{"formula": "In3LiAs2S2", "sg": "P-4m2", "xc": "BEEF-vdW", "remark": "doubtful: the gap is so narrow that the bands may be inverted", "hole effective mass (harmonic mean over directions) [m₀]": 0.104}